| Crystal | Space group | Functional | Softest optical mode frequency at q = 0 (negative if unstable) [cm^-1] |
|---|---|---|---|
| trigonal CdGe2Cl6 | P-3m1 | LDA | 23.90 |